Computed values

| Crystal | Symmetry | Theory | Remark | ΔE$_{mix}$ vs. P21/m CaIn$_2$O$_4$ and P21/m MgIn$_2$O$_4$ [meV per atom] |
|---|---|---|---|---|
| CaMgIn$_4$O$_8$ | Pm | r2SCAN meta-GGA | doubtful: the cell and its end members may not have kept one structure | 46.08 |